Simulation summary

compound; space group; case; theory; theoretical VBM–CBM gap [eV]
Ni3Cu2Ga; #164; (11-20)-oriented surface, t_film = 7.9 Å; HSE12s; 0.00
ordered Nb2BSn0.5Ge0.5; #187; -; HISS; 0.00